ferroelectric orthorhombic ZrO$_2$, Ag$_{Zr}$ center | r²SCAN | nearest-neighbour Ag–O distance, charge state +1 2.03 Å | Ag displacement from the ideal lattice site, charge state +1 0.30 Å | nearest-neighbour Ag–O distance, charge state 0 2.03 Å | Ag displacement from the ideal lattice site, charge state 0 0.26 Å | nearest-neighbour Ag–O distance, charge state -3 2.19 Å | Ag displacement from the ideal lattice site, charge state -3 0.12 Å